Formula & Space group & Case & Method & Isotropic ¹¹B hyperfine coupling constant [MHz] & Axial part b of the boron-11 hyperfine tensor (where A∥ = a + 2b) [MHz] & C_Q(¹¹B) [MHz] & Local spin population from Voronoi analysis [electrons] \\
\hline
BN & F-43m & vacancy–H complex (V_B–H_i), charge -1, spin 1/2, about Cs symmetry, nucleus: B with 4 N at 1.49 to 1.60 Å, 3.06 Å from the atom with the most spin, mean of 2 alike & DD-PBE0 on HSE06 geometries & -3.11 & 0.63 & -1.09 & -0.002 \\